DFT results

crystal  symmetry  functional  mean atomic volume [Å^3/atom]
Mg17S18Se18SrZn18  P3m1  r²SCANh  23.1
CaO2  C2/c  r2SCAN  12.3